Crystal & Symmetry & System & Functional & Remark & Result \\
\hline
Ge2 W1 Zr2 & P4/mbm & Hf-on-Zr substitution, 1 in 12 & r2SCAN & - & N(E) within ~0.4 eV of EF 0.321 states/eV per atom \\
Cr1 Hf2 Mo3 & R-3m & - & r2SCAN & - & N(E) within ~0.4 eV of EF 0.578 states/eV per atom \\
Ti3Sn & Pm-3m & Ca substituting for Sn, 1 in 8 & HSE06 & - & N(E) within ~0.4 eV of EF 0.858 states/eV per atom \\
Y3N2 & R-3m & neutral C interstitial, 35-atom cell & PBEsol & - & N(E) within ~0.4 eV of EF 0.526 states/eV per atom \\
In3Ga3AsSb5 & Cm & neutral In-on-Ga antisite (next to 4 Sb), 36-atom cell & v2-sregTM & - & N(E) within ~0.4 eV of EF 0.061 states/eV per atom \\
Cu1 Pd2 Pt6 & P-6m2 & Ir-on-Pt substitution (next to 3 Pd and 9 Pt), 16.7% Ir & HSE06 & - & N(E) within ~0.4 eV of EF 0.817 states/eV per atom \\
Ca2 Ga7 Zn1 & P-4m2 & - & PBEsol & - & N(E) within ~0.4 eV of EF 0.239 states/eV per atom \\
Bi1 Ge2 Te3 Y6 & C2/m & neutral Bi antisite on the Ge site, 36-atom cell & optB88-vdW & - & N(E) within ~0.4 eV of EF 0.277 states/eV per atom \\
MoSi2-type Au2Al & - & Mg-on-Al substitution, 1 in 9 & HSE06 & - & N(E) within ~0.4 eV of EF 0.209 states/eV per atom \\
Co3 Si1 & P6_3/mmc & Mg-on-Co substitution, 1 in 18 & MS-B86bl & - & N(E) within ~0.4 eV of EF 0.940 states/eV per atom \\
Bi1 Ca1 Cu1 & P4/nmm & Sn-on-Bi substitution, 1 in 8 & r²SCAN+SOC & - & N(E) within ~0.4 eV of EF 0.155 states/eV per atom \\
Ge2 Ni1 Pd2 V1 & P-4m2 & - & HISS & - & N(E) within ~0.4 eV of EF 0.332 states/eV per atom; spin polarization near the Fermi level -18.21 %; max. atomic spin moment ms 2.433 μB \\
VMo8 & I4/mmm & neutral V-on-Mo antisite (next to 8 Mo), 27-atom cell & r²SCAN+SOC & - & N(E) within ~0.4 eV of EF 0.565 states/eV per atom \\
In3 Ir1 & Cmcm & neutral In-site vacancy (3-fold site), 24-atom cell & PBEsol & - & N(E) within ~0.4 eV of EF 0.422 states/eV per atom \\
C1 Cr1 Ti1 & P-62m & Ge-on-C substitution (9-fold site), 1 in 9 & TM & - & N(E) within ~0.4 eV of EF 0.602 states/eV per atom; spin polarization near the Fermi level -27.13 %; total spin magnetic moment of the cell 8.52 μB; max. atomic spin moment ms 1.128 μB \\
Bi2 Ru1 Sc6 & P-62m & - & HSE12s & - & N(E) within ~0.4 eV of EF 0.751 states/eV per atom \\
ordered Hf0.75Zr0.25N & P-6m2 & - & AM05 & - & N(E) within ~0.4 eV of EF 0.245 states/eV per atom \\
Ga3 Pd1 Sr2 & P-6m2 & - & r2SCAN & - & N(E) within ~0.4 eV of EF 0.549 states/eV per atom \\
C4 Mo1 Ti1 Zr2 & R3m & neutral Zr-site vacancy (site 2 of 2), 32-atom cell & r2SCAN & - & N(E) within ~0.4 eV of EF 0.333 states/eV per atom \\
S2 Se6 Sn3 Ta1 & P3m1 & neutral S-site vacancy (next to 3 Ta), 36-atom cell & r²SCAN+D3(BJ) & - & N(E) within ~0.4 eV of EF 0.191 states/eV per atom \\
Ge2 Sn1 Sr2 & P4/mbm & neutral Ge antisite on the Sn site, 30-atom cell & r2SCAN & doubtful: the cell's symmetry or starting geometry may have kept it from a lower structure & N(E) within ~0.4 eV of EF 0.433 states/eV per atom \\
PtPdV6SiGe3 & Pm & - & MS-PBEl & - & N(E) within ~0.4 eV of EF 0.679 states/eV per atom \\
Al3 Mg1 Si1 Sr1 & P3m1 & - & r2SCAN & - & N(E) within ~0.4 eV of EF 0.330 states/eV per atom \\
In1 Pt3 & P6_3/mmc & neutral Pt-site vacancy, 24-atom cell & r²SCAN+SOC & - & N(E) within ~0.4 eV of EF 0.684 states/eV per atom \\
Au4 La1 Ni4 Y5 & P1 & - & r2SCAN & - & N(E) within ~0.4 eV of EF 0.653 states/eV per atom; energy of mixing ΔE_mix (reference states: La3Ni2Au2 and Y3Ni2Au2, both in space group C2/m) 9.069 meV per atom \\
YScTi2V2Ir4 & C222 & - & LDA & - & N(E) within ~0.4 eV of EF 0.765 states/eV per atom; energy of mixing ΔE_mix (reference states: YTiVIr2 and ScTiVIr2, both in space group I-4m2) 2.893 meV per atom \\
In3 Te4 & P-43m & Pb-on-In substitution, 1 in 12 & OFR2 & - & N(E) within ~0.4 eV of EF 0.443 states/eV per atom \\
Ag1 Al1 & Fmm2 & Cu-on-Ag substitution (site 2 of 4), 1 in 12 & HSE06 & - & N(E) within ~0.4 eV of EF 0.306 states/eV per atom \\
CoCN2 (cobalt carbodiimide) & P6_3/mmc & neutral C antisite on the N site, 32-atom cell & r2SCAN & - & N(E) within ~0.4 eV of EF 0.322 states/eV per atom \\
Br2 I4 K1 Nb1 Rb1 & C2 & - & vdW-DF3-opt2 & - & N(E) within ~0.4 eV of EF 0.775 states/eV per atom \\
FeIn2O4 & I41/amd & neutral In-on-Fe antisite, 28-atom cell & r2SCAN & doubtful & N(E) within ~0.4 eV of EF 0.147 states/eV per atom \\
Al5 As3 B1 N3 & P3m1 & Se-on-As substitution (site 3 of 3), 1 in 12 & r²SCAN+SOC & - & N(E) within ~0.4 eV of EF 0.100 states/eV per atom \\